Calculated properties

Ni2PSb2Cl (P21) | DFT (r2SCAN) | ⟨dNN⟩ (Ni site, 6-fold coordination) 2.505 Å
Ba4NiP (P2/m) | DFT (r2SCAN) | ⟨dNN⟩ (Ni site, 6-fold coordination) 3.131 Å